Calculated properties

Ca2InS2Br3 in C2/m; r²SCAN, averaged at 300 K; average hole effective mass 1.68 m0
wurtzite ZnO; r²SCAN, averaged at 300 K; average hole effective mass 1.87 m0; vs experiment: hole mass = 0.59 m_e (overall value)